Simulation summary

According to MACE-MPA-0 (machine-learned potential), a (100) slab of Hf3NbCN2 (I4mm, no. 107) (9.0 Å film) has a surface energy of 1.69 J/m2.
At the r2SCAN level, a neutral vacancy on the germanium sublattice (VGe) in BeAcGeH (P3m1, no. 156) (36-atom cell, from the pure elements) shows a formation energy of 3.70 eV.
According to r²SCAN+SOC, bismuth incorporated on the arsenic sublattice (BiAs) in Sc4AsSb3 (Cmmm, no. 65) (1 in 4) has a density of states within about 0.4 eV of the Fermi level of 0.174 states/eV per atom.
According to DD-RSH-CAM, Ca2SnGeSe4 (P2/m, no. 10) has a theoretical widest gap near the Fermi level of 1.617 eV and a theoretical gap between filled and empty levels of 1.617 eV.
According to r2SCAN, a neutral interstitial hydrogen atom (H_i) in Cs3SO4F (P-43m, no. 215) (36-atom cell) has a largest shift of a host atom of 0.135 Å.
At the rVV10 level, a two-dimensional crystal of Hf3PtS4Te4 (P2/m, no. 10) (1 layer) shows a cleavage energy of 0.35 J/m2.
According to r²SCAN+rVV10, nickel incorporated on the cobalt sublattice (NiCo) in CoPdP (P4/nmm, no. 129) (1 in 8) has a density of states within about 0.4 eV of the Fermi level of 0.328 states/eV per atom.
According to r2SCAN, a thin (110)-oriented layer of gadolinium chromate(V) (GdCrO4) (about 10 Å thick, with S for the outermost O) has a work function of 5.57 eV.
At the HSE06 level, manganese incorporated on the silicon sublattice (MnSi) in chalcopyrite zinc silicon diphosphide (I-42d, no. 122) (1 in 10) (remark: doubtful: it includes the strain energy of another functional's geometry) shows a substitution energy of 1.90 eV.
According to HSE06, HfTi2C2N (I4mm, no. 107) has a density of states within about 0.4 eV of the Fermi level of 0.193 states/eV per atom.
According to r2SCAN, a (100) slab of K2NaNbO4 (I-4, no. 82) (14.3 Å film) (remark: doubtful: it includes the strain energy of another functional's geometry) has a surface energy of 0.45 J/m2.
At the OFR2 level, Zn3S2Te (P3m1) (remark: doubtful: it includes the strain energy of another functional's geometry) shows a formation energy of -0.70 eV/atom.
According to r2SCAN, InGa2P2Sb (Cm) has an electron effective mass of 0.08 m_e.
At the r²SCAN+D3(BJ) level, Ta3O7F (Cmmm, no. 65) shows a volume of 12.0 Å³/atom.
At the TASK level, a neutral indium antisite on the gold site (InAu) (site 2 of 2) in Au4InSb (P2/c, no. 13) (24-atom cell) shows a density of states within about 0.4 eV of the Fermi level of 0.319 states/eV per atom.
According to r²SCAN+D3(BJ), SbSeCl (P2_1/m, no. 11) (remark: doubtful: it relaxed to a cell whose proportions differ from the given one's by over 8%) has a volume of 28.4 Å³/atom.
At the HSE06 level, a (110) slab of RuIr5 (P4/mmm, no. 123) (3.8 Å film) (remark: doubtful: it includes the strain energy of another functional's geometry) shows a surface energy of 3.41 J/m2.
According to PBEsol+D3(BJ), a two-dimensional crystal of In3GaTe3Se (remark: doubtful) has an ionization potential of 5.23 eV.
According to MACE-MPA-0 (machine-learned potential), Ti3TaW4 (Cmm2, no. 35) has a shear modulus (Hill average) of 60.59 GPa, a Young's modulus (Hill average) of 164.0 GPa, a Poisson's ratio (Hill average) of 0.353, a longitudinal speed of sound in a polycrystal of 4.468 km/s, a transverse speed of sound in a polycrystal of 2.127 km/s and an elastic Debye temperature of 280.2 K.
At the HSE12 level, a (110) slab of Hf2ZrNi (P4/mmm, no. 123) (6.7 Å film) shows a theoretical band gap of 0.00 eV.
At the rMS-RPBEl level, the (001) surface of MgRh4Se8 (F-43m) (15.6 Å film) shows a density of states within about 0.2 eV of the Fermi level of 0.574 states/eV per atom.
At the HSEsol level, a (11-20) slab of GaB2P2Sb (P3m1, no. 156) (7.2 Å film) shows a theoretical band gap of 0.88 eV.
At the r2SCAN level, a thin (010)-oriented layer of silicon(IV) sulfide (SiS2) (about 12 Å thick) shows an electron affinity of 3.96 eV.
At the LDA level, bismuth incorporated on the germanium sublattice (BiGe) (site 1 of 3) in La2Cu4Ge3As (P4mm, no. 99) (1 in 9) (remark: doubtful: it includes the strain energy of another functional's geometry) shows a substitution energy of 1.04 eV.